{"compound": "uncovered (111) face of iridium", "system": "surface Ir atom (bonded to 9 Ir, and to S of the adsorbate; 0.1 Å above the adsorbate-free surface's top heavy atom) beside intact adsorbed MeSH, adsorbed at an areal density of 0.98/nm²", "method": "r²SCAN+rVV10", "minimum Ir–Ir bond length [Å]": 2.73, "d_max(Ir–Ir) [Å]": 2.76, "distance from surface Ir to the bonded S atom of the adsorbate [Å]": 2.31}